Computed values

Compound; Symmetry; Functional; Calculated band gap E_g [eV]
Bi2ZrF11; Ibam; DFT-HSE06; 0.00